DFT results

- tetragonal Cd4SSe2Te [P4/mmm]: LAK DOS near E_F (about ±0.2 eV) 0.070 states/eV per atom
- Pb3Sb2O8 [C2/m], +3% biaxial strain in the (001) plane, other dimensions held: HLE17 calculated min. direct gap 2.649 eV
- orthorhombic MgZnO2 [Pmn21]: MACE-MPA-0 (machine-learned potential) volume 12.3 Å³ per atom
- trigonal Hf3ZrS5Te3 [P3m1], +2.4% biaxial (0001) strain at constant perpendicular cell length: MGGAC calculated min. direct gap 0.582 eV
- orthorhombic BaSr3Ti4O12 [Amm2]: r²SCAN CBM effective mass 0.63 m₀
- tetragonal HfZrTi2O8 [P422]: r²SCAN volume 10.4 Å³ per atom
- trigonal CeAg3As2 [P-3m1]: r²SCAN+SOC magnetic moment 0.16 μ_B/atom
- ZnHgSSe [P3m1]: Stillinger-Weber (force field) volume 24.0 Å³ per atom
- tetragonal Rh6AgAuZn4 [I4/mmm]: PET-OMat-S (machine-learned potential) softest optical mode frequency at q = 0 (negative if unstable) 65.41 cm-1
- TlYbF3 [Pm-3m]: SevenNet-l3i5 (machine-learned potential) bulk modulus B 56 GPa
- Pb3Zn3S2Se4 [Cm], on the lattice of Cd3Zn3S2Se4: HSEsol calculated min. direct gap 2.010 eV
- monoclinic Ga2Al4P3As3 [Pm], -1.5% equibiaxial strain in (001): r²SCAN volume 21.1 Å³ per atom